| Formula | Space group | Case | Functional | Remark | Result |
|---|---|---|---|---|---|
| beta-Ga2O3 | C2/m | calcium atom occupying a gallium lattice site paired with a silicon atom occupying a gallium lattice site | r2SCAN | - | charge-state transition level (+/0) referenced to the VBM -0.09 eV |
| BaTb2S4 | Pnma | zirconium atom occupying a terbium lattice site, 4c position, (x, y, z) = (0.08, 0.25, 0.9) | DD-RSH-CAM | further charges may be stable; 4f levels left out | charge-state transition level (+/0) referenced to the VBM 2.74 eV; charge-state transition level (+/0) under the CBM 0.30 eV |
| Ag2ZnSiS4 | Pc | aluminum atom occupying a silicon lattice site | r²SCAN with HSE06 band edges | further charges may be stable | charge-state transition level (+/−) referenced to the VBM 0.16 eV; charge-state transition level (+/−) under the CBM 2.80 eV |
| ZnInPS | R3m | vacant zinc site | HSE06 | further charges may be stable | charge-state transition level (−/2−) referenced to the VBM 0.61 eV; charge-state transition level (−/2−) under the CBM 1.08 eV |
| α-Al2O3 | R-3c | C on Al's site next to N on O's site | PBE0 | C_Al–N_O(-4) has rearranged away from the named sites; C_Al–N_O(-4) may not be converged; the host may rearrange around C_Al–N_O(-4) | charge-state transition level (3−/4−) referenced to the VBM 7.69 eV |
| AgCoO2 | P63/mmc | interstitial H | r²SCAN with HSE06 band edges | further charges may be stable | charge-state transition level (+/0) referenced to the VBM 2.08 eV; charge-state transition level (+/0) under the CBM 0.68 eV |
| chalcopyrite CaGeN2 | - | vacant nitrogen site | HSE06 | further charges may be stable; The perfect crystal gains by a distortion that a defect or a carrier set off in another calculation, so it is probably unstable at 0 K, and these numbers are for the undistorted form | charge-state transition level (3+/+) referenced to the VBM 0.49 eV; charge-state transition level (3+/+) under the CBM 3.54 eV; charge-state transition level (+/0) referenced to the VBM 2.39 eV; charge-state transition level (+/0) under the CBM 1.64 eV; charge-state transition level (0/−) referenced to the VBM 2.44 eV; charge-state transition level (0/−) under the CBM 1.59 eV |
| 15R-ZnS | - | zinc self-interstitial | r²SCAN with HSE06 band edges | - | charge-state transition level (2+/+) referenced to the VBM 2.25 eV; charge-state transition level (2+/+) under the CBM 1.17 eV; charge-state transition level (+/0) referenced to the VBM 2.36 eV; charge-state transition level (+/0) under the CBM 1.06 eV |
| SrBe3O4 | P-62c | interstitial Sr | HSE06 | further charges may be stable | charge-state transition level (2+/+) referenced to the VBM 4.24 eV; charge-state transition level (2+/+) under the CBM 1.49 eV; charge-state transition level (+/0) referenced to the VBM 5.19 eV; charge-state transition level (+/0) under the CBM 0.54 eV |
| CuCdGaS3 | Cm | antisite copper on the cadmium sublattice | r²SCAN with HSE06 band edges | - | charge-state transition level (0/−) referenced to the VBM 0.63 eV; charge-state transition level (0/−) under the CBM 0.79 eV |
| Si2N2O | Cmc2_1 | aluminum atom occupying a silicon lattice site paired with antisite oxygen on the nitrogen sublattice | r2SCAN | the host may rearrange around Al_Si–O_N(-2) | charge-state transition level (0/2−) referenced to the VBM 4.80 eV |
| β-NaGaO2 | - | interstitial hydrogen atom | r²SCAN with HSE06 band edges | - | charge-state transition level (+/−) referenced to the VBM 4.10 eV; charge-state transition level (+/−) under the CBM 0.55 eV |
| Sr2Al6O11 | Pnnm | vacant strontium site, 4g site at (0.04, 0.15, 0) | r²SCAN with HSE06 band edges | further charges may be stable | charge-state transition level (−/2−) referenced to the VBM 1.73 eV; charge-state transition level (−/2−) under the CBM 4.20 eV |
| zinc-blende GaP | F-43m | S on P's site next to a vacancy of P | HSE06 | the host may rearrange around S_P–v_P(0); S_P–v_P can rearrange into a lower defect | charge-state transition level (2+/0) referenced to the VBM 0.79 eV; charge-state transition level (2+/0) under the CBM 1.45 eV |
| Ta2RuPtSn2 | I-42d | carbon atom occupying a tin lattice site | HSE06 | - | charge-state transition level (+/0) referenced to the VBM 0.44 eV; charge-state transition level (+/0) under the CBM 1.01 eV; charge-state transition level (0/−) referenced to the VBM 1.12 eV; charge-state transition level (0/−) under the CBM 0.33 eV; charge-state transition level (−/2−) referenced to the VBM 1.31 eV; charge-state transition level (−/2−) under the CBM 0.13 eV |
| monoclinic ZrO2 | P21/c | Al on Zr's site next to N on O's site | PBE0 | - | charge-state transition level (3+/2+) referenced to the VBM 2.09 eV |
| As2Se3 | C2/m | arsenic self-interstitial | r²SCAN+rVV10 with HSE06 band edges | further charges may be stable | charge-state transition level (3+/+) referenced to the VBM 0.81 eV; charge-state transition level (3+/+) under the CBM 0.24 eV |
| AgZn2AlSe4 | I-42m | strontium atom occupying a silver lattice site | HSE06 | - | charge-state transition level (+/0) referenced to the VBM 2.19 eV; charge-state transition level (+/0) under the CBM 0.03 eV |
| AuGaS2 | Cc | interstitial H | r²SCAN with HSE06 band edges | further charges may be stable | charge-state transition level (+/−) referenced to the VBM 1.36 eV; charge-state transition level (+/−) under the CBM 0.79 eV |
| γ-WO3 | - | interstitial lithium atom | r²SCAN with HSE06 band edges | - | charge-state transition level (+/0) referenced to the VBM 2.90 eV; charge-state transition level (+/0) under the CBM 0.00 eV |
| Li2In2SiSe6 | Cc | vacant lithium site, 4a position with (x, y, z) = (0, 0.1, 0) | DD-RSH-CAM | further charges may be stable | charge-state transition level (0/−) referenced to the VBM 0.71 eV; charge-state transition level (0/−) under the CBM 2.29 eV |
| LiCuCO3 | P2_1/c | magnesium atom occupying a lithium lattice site | HSE06 | - | charge-state transition level (+/−) referenced to the VBM 2.35 eV; charge-state transition level (+/−) under the CBM 1.21 eV |
| Bi2Mo3O12 | P21/c | Mo vacancy, site 4e at 0.26 0.13 0.8 | HSE06 | - | charge-state transition level (−/2−) referenced to the VBM 1.36 eV; charge-state transition level (−/2−) under the CBM 2.32 eV; charge-state transition level (2−/6−) referenced to the VBM 2.67 eV; charge-state transition level (2−/6−) under the CBM 1.01 eV |
| HP2-SiS2 | P2_1/c | phosphorus atom occupying a silicon lattice site, 4e site (0.2, 0.13, 0.66) | r²SCAN with HSE06 band edges | - | charge-state transition level (+/0) referenced to the VBM 2.44 eV; charge-state transition level (+/0) under the CBM 1.42 eV; charge-state transition level (0/−) referenced to the VBM 2.60 eV; charge-state transition level (0/−) under the CBM 1.26 eV |